Simulation summary

When O adatom on Ir(111) precovered with 7.8 O atoms per nm² (simulation cell of 1.03 nm² in the surface plane) is calculated with rev-vdW-DF2, the shortest bond from adsorbate O to surface Ir is 2.04 Å.